Calculations on the Zn_In defect in cubic In2O3 (charge +1, spin 1, on the In site with 6 O at a mean 2.19 Å, about C2 symmetry, nucleus: In with 6 O at 2.15 to 2.26 Å, 2.26 Å from the atom with the most spin, mean of 2 alike) with HSE (remark: a lower, rearranged state exists) yield a C_Q(¹¹⁵In) of 170 MHz, an EFG asymmetry parameter η of 0.30, a net spin within the atom's Voronoi cell of -0.005 electrons, a s-projected spin magnetization within the atom's PAW sphere of -0.003 electrons, a p-orbital spin population in the atom's PAW sphere of -0.005 electrons and an atomic d spin population ρ_d (PAW sphere) of -0.001 electrons. With r²SCAN on HSE06 geometries, we obtain for the Sn_In–V_Zn center in InGaZnO4 [P2/m] (Ga and Zn ordered in rows, charge 0, spin 1/2, on the In site with 6 O at a mean 2.19 Å, about C1 symmetry, nucleus: In with 6 O at 2.13 to 2.24 Å, 3.3 Å from the atom with the most spin) (remark: this charge is never the stable one) a C_Q(¹¹⁵In) of 193 MHz and a net spin within the atom's Voronoi cell of -0.001 electrons.